Simulation summary

A-type lanthana, (Va_O–Y_La) defect complex, charge +1, spin 1/2, on the O site with 6 La at a mean 2.73 Å, about Cs symmetry, nucleus: La with 6 O at 2.30 to 2.72 Å, with the most spin, mean of 2 alike | PBEsol on HSE06 geometries (remark: the isotropic part lacks core polarization) | ¹³⁹La isotropic hyperfine coupling constant 142 MHz | axial component T of the ¹³⁹La A-tensor (A∥ = a_iso + 2T) 21.5 MHz